Computed values

Formula  Symmetry  Case  Method  Remark  Result
amorphous SiO2 with 4.1 OH per nm²  -  reaction O-H* + O-ZnCl* → (O)2Zn* + HCl (later ligand exchange; following O-H* + ZnCl2 → O-ZnCl* + HCl; the grafted Zn is bonded to one O and one OH of the surface), 1.45 nm² cell  RPBE//r2SCAN+rVV10  r2SCAN+rVV10 missed its lab check on barriers; a lower path may exist; may be largely strain; one patch of a glass that a learned potential made; the saddle may be that of another motion  activation energy 1.72 eV; ΔE‡_rev (adsorbed products) 0.14 eV; overall energy barrier including desorption (largest rise from any state to a later one) 1.75 eV
hydroxylated α-Al₂O₃(0001), with 15.3 bridging OH per nm²  -  reaction O-SiH2(NEt2)* + H2O → O-SiH2(OH)* + HNEt2 (co-reactant's ligand exchange; following O-H* + SiH2(NEt2)2 → O-SiH2(NEt2)* + HNEt2; the grafted Si is bonded to one O of the surface), 1.37 nm² surface cell  r2SCAN+rVV10  -  top of the slab's occupied states referenced to vacuum after the step once any gaseous product has left -6.06 eV; lowest unoccupied energy level of the product slab with respect to vacuum, without any gaseous by-product -0.82 eV; difference in surface-normal dipole per cell, reacted surface without any gaseous product minus the step's starting surface (positive towards the vacuum) -0.33 e Å
gas-phase dissociative ionization e⁻ + CoCp(CO)(thf) → CoCp(thf) + CO⁺ + 2 e⁻  -  thf: tetrahydrofuran  B2GP-PLYP-D3(BJ)//ωB97X-D3(BJ)  not checked against measurements; the double hybrid and the other functionals disagree; a ground state's spin is unsure; spin-contaminated  0 K thermochemical threshold energy 14.76 eV
HfO2 on Si(001)  -  Si atom (bonded to 1 O at 1.60 Å, 1 F at 1.67 Å and 2 Si at 2.33 to 2.36 Å; bonded to the added F; 0.5 Å into the Si from the interface) at an O vacancy with added F (charge +1; 0.5 Å into the amorphous HfO2 from the interface) in a stack  HSE06 ΔSCF  atoms' shifts narrowly missed their lab check; one small model of the interface; the frozen core made Si's shifts 12% too large in test molecules  BE(Si 2p) − mean BE(Si 2p inside defect-free Si) 2.13 eV
amorphous ZrO2  -  one triplet O2 molecule, at one cell's lowest site, centred 2.09 Å from the nearest atom of the undisturbed glass, closest contact O to O 2.39 Å  r2SCAN+rVV10  not checked against measurements; a learned potential made the glass; bonds of the glass change; the search can miss sites where the gas takes an electron or reacts  solution energy E_sol (gas-phase reference, negative = bound) 0.77 eV; zero-point energy (ZPE) contribution to the energy of solution 0.05 eV
beta-Ga2O3  C2/m  Ca on Ga's site, on the Ga site with 6 O neighbours at a mean 2.00 Å, net spin 1 μB at charge 0 and 0 μB at charge -1  r2SCAN meta-GGA  the host also self-traps holes; from an extrapolated curve; such barriers missed their lab check, and real ones can be far lower  height of the crossing point above the initial-state minimum in the configuration coordinate diagram, hole capture at q = -1 0.02 eV; Marcus barrier for hole capture in charge state -1 0.02 eV
unsupported w-ZnO(101̄0) film (P6_3mc, 6 cation layers)  -  1 Ca_Zn in a bare 2×1 cell of 34 Å², dopants in the first cation layer  r2SCAN+rVV10  not checked against measurements  solution energy (taking up rock-salt CaO and giving off wurtzite ZnO) 0.084 eV per Ca; vacuum-level offset of the doped film minus that of the undoped film (dopant-side face relative to the opposite face) -2.03 eV
Cl GB diffusion in fcc Rh (along the Σ3(111)[11̄0] STGB)  -  -  DFT (PBEsol)  the same calculation in r2SCAN missed its lab check  energy penalty for substitutional occupancy by Cl relative to its most stable state there 0.00 eV; energy of the Cl_Rh–V_Rh pair relative to the most stable Cl state there 0.55 eV; relative energy of the Cl interstitial or interstitialcy, referenced to the most stable Cl state there 2.46 eV
As₂Se₃ (amorphous)  -  reaction As-Se + H2 → As-H + H-Se of one molecule with one As-Se bond, site selected as typical, As–Se distance 2.45 Å, first shell of 3 Se for the attacked As and 2 As for the leaving Se, As–Se–As = 85°  PBE0-D3(BJ) on r2SCAN+rVV10 geometries  the same calculation in r2SCAN+rVV10 missed its lab check on reaction energies; a learned potential made the glass  energy of reaction from the separated gas molecule and glass, negative when energetically favored 0.34 eV
ZB AlN containing 6.25% magnesium and 2.08% molybdenum (cation basis)  -  fully relaxed, single Al₄₄Mg₃MoN₄₈ SQS  DFT (PBEsol)  not checked against measurements  total energy difference with respect to the wurtzite phase 36.8 meV per formula unit
GaN (wurtzite), Sb content 16.7% of cation sites  -  cell relaxed to zero stress, single Ga₄₀Sb₈N₄₈ SQS, lowest-energy polarization inversion path found with no imposed uniformity, 48 f.u.  HSE06 on r2SCAN+rVV10 geometries  not checked against measurements; may not be the barrier out of the starting state; the saddle is unconfirmed  ΔEsw (switching barrier) 51.5 meV per formula unit
a regular Ge-Ge bond with added F near the interface of nitrided GeO2 on Ge(001)  -  1.1 Å into the Ge from interface 2  HSE06 hybrid DFT  one site in one model; the passivant doesn't stay bonded at the defect; not checked against measurements  binding energy with respect to the fluorine interstitial 7.0 Å deep in the germanium (positive when bound) for a Fermi level at the germanium conduction band edge 0.45 eV